Meep, on r2SCAN predicts that Ru4 Sc3 Sn1 (Im-3m) has a wire-grid extinction ratio at 365 nm of 59.8 dB and a wire-grid transmittance at 365 nm of 59 %.

Meep, on r2SCAN predicts that Ca3LaIn4 (R-3m) has a wire-grid extinction ratio at 365 nm of 18.8 dB and a wire-grid transmittance at 365 nm of 64 %.

Meep, on r2SCAN gives TaW2GeSi5 (I4mm) a wire-grid extinction ratio at 365 nm of 67.3 dB and a wire-grid transmittance at 365 nm of 58 %.

Meep, on r2SCAN gives Al4 Cu1 Si1 W2 (P-4m2) a wire-grid extinction ratio at 365 nm of 59.5 dB and a wire-grid transmittance at 365 nm of 57 %.

Meep, on r2SCAN gives MgHfPt2Sb2 (I-42d) a wire-grid extinction ratio at 365 nm of 40.3 dB and a wire-grid transmittance at 365 nm of 62 %.

Meep, on PBEsol predicts that TiTaRe2 (Fm-3m) (gap: HSE06, wavelength: 365, period: 100, width: 30, height: 150) has a wire-grid extinction ratio at 365 nm of 48.8 dB and a wire-grid transmittance at 365 nm of 58 %.

Meep, on r2SCAN predicts that In1 Rh4 Sc3 (Im-3m) has a wire-grid extinction ratio at 365 nm of 26.9 dB and a wire-grid transmittance at 365 nm of 66 %.

Meep, on r2SCAN predicts that As8 Ge8 Ta7 W1 (P4mm) has a wire-grid extinction ratio at 365 nm of 58.8 dB and a wire-grid transmittance at 365 nm of 57 %.

Meep, on r2SCAN+rVV10 with the gap of HSE06 gives As1 Rh1 Se1 (Pbca) a wire-grid extinction ratio at 365 nm of 52.4 dB and a wire-grid transmittance at 365 nm of 58 %.

Meep, on r2SCAN gives Al1 Ba1 Si1 (P4/nmm) a wire-grid extinction ratio at 365 nm of 32.9 dB and a wire-grid transmittance at 365 nm of 66 %.

Meep, on r2SCAN with the gap of HSE06 predicts that Mg1 Nb2 O4 (Pnnm) has a wire-grid extinction ratio at 365 nm of 14.6 dB and a wire-grid transmittance at 365 nm of 76 %.

Meep, on r2SCAN with the gap of HSE06 gives wurtzite gallium(III) antimonide a wire-grid extinction ratio at 365 nm of 52.0 dB and a wire-grid transmittance at 365 nm of 53 %.

Meep, on r2SCAN with the gap of HSE06 gives Ru2 Si1 Zr1 (Fm-3m) a wire-grid extinction ratio at 365 nm of 38.6 dB and a wire-grid transmittance at 365 nm of 58 %.

Meep, on r2SCAN+U with the gap of HSE06 gives NdCuO3 (Pnma) a wire-grid extinction ratio at 365 nm of 14.2 dB and a wire-grid transmittance at 365 nm of 69 %.

Meep, on PBEsol gives Al1 Co1 Ru1 Ti1 (F-43m) (gap: HSE06, wavelength: 365, period: 100, width: 30, height: 150) a wire-grid extinction ratio at 365 nm of 43.1 dB and a wire-grid transmittance at 365 nm of 63 %.

Meep, on r2SCAN gives In2 O1 Sc6 (Fm-3m) a wire-grid extinction ratio at 365 nm of 18.4 dB and a wire-grid transmittance at 365 nm of 64 %.

Meep, on r2SCAN gives La3 Rh6 Sb5 (Pmmn) a wire-grid extinction ratio at 365 nm of 22.5 dB and a wire-grid transmittance at 365 nm of 65 %.

Meep, on r2SCAN predicts that Ba1 Ge1 Mg1 (P4/nmm) has a wire-grid extinction ratio at 365 nm of 34.3 dB and a wire-grid transmittance at 365 nm of 66 %.

Meep, on r2SCAN+U with the gap of HSE06 predicts that Cu1 Li1 O2 (P21/c) has a wire-grid extinction ratio at 365 nm of 36.9 dB and a wire-grid transmittance at 365 nm of 60 %.

Meep, on r2SCAN gives ReB2-type manganese diboride (P63/mmc) a wire-grid extinction ratio at 365 nm of 45.6 dB and a wire-grid transmittance at 365 nm of 61 %.

Meep, on r2SCAN with the gap of HSE06 predicts that Co1 H3 Lu1 (Cmcm) has a wire-grid extinction ratio at 365 nm of 23.9 dB and a wire-grid transmittance at 365 nm of 65 %.

Meep, on r2SCAN gives Al1 Mo1 Si1 (P3112) a wire-grid extinction ratio at 365 nm of 46.3 dB and a wire-grid transmittance at 365 nm of 58 %.

Meep, on r2SCAN predicts that Hf3Ti2Si3B (P63/mcm) (gap: HSE06, wavelength: 365, period: 100, width: 30, height: 150) has a wire-grid extinction ratio at 365 nm of 31.8 dB and a wire-grid transmittance at 365 nm of 65 %.

Meep, on r2SCAN+D4 with the gap of HSE06 predicts that Bi2 Ge1 Se4 (R-3m) has a wire-grid extinction ratio at 365 nm of 39.8 dB and a wire-grid transmittance at 365 nm of 70 %.